crystal; system; theory; ¹⁷O isotropic hyperfine coupling constant [MHz]; ¹⁷O anisotropic hfi parameter (A∥ − a)/2 [MHz]; ¹⁷O NQCC [MHz]; Voronoi atomic spin population ρ [electrons]
monoclinic HfO2; Zr on the Hf site complexed with Y on the Hf site (Zr_Hf–Y_Hf), charge 0, spin 1/2, about C1 symmetry, nucleus: O with 1 Zr at 1.99 Å, 1 Hf at 2.10 Å and 1 Y at 2.16 Å, 2.9 Å from the atom with the most spin; PBEsol on HSE06 geometries; -3.75; -6.98; -0.96; 0.045